{"formula": "Al2O3 covered by largely disordered CrY", "xc": "r2SCAN with HSE06 band edges", "remark": "a learned potential made the glass; doubtful", "Schottky barrier Φp [eV]": 5.297}
{"formula": "crystalline Zr3ScC4 on amorphous Al2O3", "xc": "r2SCAN with HSE06 band edges", "remark": "a learned potential made the glass; doubtful", "Schottky barrier Φp [eV]": 4.773}
{"formula": "HfO2 covered by CaCo", "xc": "r2SCAN with HSE06 band edges", "remark": "a learned potential made the glass; doubtful", "Schottky barrier Φp [eV]": 4.624}
{"formula": "ZrO2 covered by largely disordered Sr3Mo, with 2 interfacial O atoms per nm²", "xc": "r2SCAN with HSE06 band edges", "remark": "a learned potential made the glass; doubtful", "Schottky barrier Φp [eV]": 4.36}
{"formula": "crystalline MoWN2 on amorphous Al2O3 with 7 O/nm² between them", "xc": "r2SCAN with HSE06 band edges", "remark": "a learned potential made the glass; doubtful", "Schottky barrier Φp [eV]": 2.504}
{"formula": "monolayer Bi2Se3 on a Ti(0001) electrode", "xc": "r2SCAN+rVV10 with HSE06 band edges", "remark": "the sheet didn't stay whole; this method failed a lab check: a barrier's change between two contacts, against spectra", "Schottky barrier Φp [eV]": 1.541}
{"formula": "ZrO2 covered by crystalline HfMg", "xc": "r2SCAN with HSE06 band edges", "remark": "a learned potential made the glass; doubtful", "Schottky barrier Φp [eV]": 4.269}
{"formula": "ZrO2 covered by Fe3Cr", "xc": "r2SCAN with HSE06 band edges", "remark": "a learned potential made the glass; doubtful", "Schottky barrier Φp [eV]": 3.75}
{"formula": "HfO2 covered by largely disordered MgV", "xc": "r2SCAN with HSE06 band edges", "remark": "a learned potential made the glass; doubtful", "Schottky barrier Φp [eV]": 4.536}
{"formula": "ZrO2 covered by crystalline Nb3TiC4, with 7 interfacial O atoms per nm²", "xc": "r2SCAN with HSE06 band edges", "remark": "a learned potential made the glass; doubtful", "Schottky barrier Φp [eV]": 3.816}
{"formula": "monolayer BiOI on an Al(110) electrode", "xc": "r2SCAN+rVV10 with HSE06 band edges", "remark": "this method failed a lab check: a barrier's change between two contacts, against spectra", "Schottky barrier Φp [eV]": 2.62}
{"formula": "SiO2 covered by Ir3Y", "xc": "r2SCAN with HSE06 band edges", "remark": "a learned potential made the glass; doubtful", "Schottky barrier Φp [eV]": 5.384}
{"formula": "HfSiO4 covered by crystalline MoNi", "xc": "r2SCAN with HSE06 band edges", "remark": "a learned potential made the glass; doubtful", "Schottky barrier Φp [eV]": 4.209}
{"formula": "Al2O3 covered by crystalline VAlN2, with 2 interfacial O atoms per nm²", "xc": "r2SCAN with HSE06 band edges", "remark": "a learned potential made the glass; doubtful", "Schottky barrier Φp [eV]": 3.838}
{"formula": "HfO2 covered by Ag3Nb", "xc": "r2SCAN with HSE06 band edges", "remark": "a learned potential made the glass; doubtful", "Schottky barrier Φp [eV]": 3.925}
{"formula": "Pr0.7Al0.3O1.5–4H-SiC interface", "xc": "r2SCAN with hybrid band edges", "remark": "a learned potential made the glass; 4f levels left out", "valence-edge offset (barrier for holes) [eV]": 1.869}